Calculated properties

* SbPS4 in C2221: r2SCAN+rVV10 distance to the next valence band 0.00 eV